Computed values

Task: estimate the DFT (r2SCAN) result for rhombohedral Bi<sub>3</sub>LuO<sub>6</sub> (space group R-3).
Answer: E<sub>f</sub> -1.9 eV atom⁻¹

Task: estimate the hybrid DFT (HSE06) result for orthorhombic SrThB<sub>2</sub>O<sub>6</sub> (space group Pmc2<sub>1</sub>).
Answer: magnetic moment per atom 0.0 μB/atom

Task: estimate the HSE06+TS (on r²SCAN+D4's structures) result for monoclinic BiScO<sub>4</sub>H<sub>2</sub> (space group Cm) (scheme: MBD-FI, parts: layers).
Answer: exfoliation energy per unit area (HSE06+TS-vdW) 67.6 meV Å⁻²

Q: What does DFT (r2SCAN) give for a (210)-oriented orthorhombic PdYSb surface (space group Pnma) (remark: on (210), next to Pd)?
A: The E<sub>a</sub>(H<sub>2</sub>* dissociation, r2SCAN) is 0.29 eV, the activation barrier E<sub>a</sub> for dissociative adsorption of H<sub>2</sub>(g) calculated with the r2SCAN functional is 0.08 eV and the DFT-r2SCAN transition-state energy for bond cleavage in H<sub>2</sub> is 0.08 eV.